First-principles data

crystal, case, theory, remark, harmonic wavenumber (intensity-weighted mean) [cm-1]
α-cristobalite SiO2(101) with a single-silanol density of 4.9 nm⁻², "band of the antisymmetric C-H stretch of CH3 bonded to O (2 modes per cell) at the reacting site after the step O-H* + Hf(MeCp)2Me(OMe) → O-Hf(MeCp)Me(OMe)* + MeCpH, lateral cell size 1.6 nm²", rev-vdW-DF2, such values missed their lab check in r2SCAN+rVV10; the product may have lower forms, 2986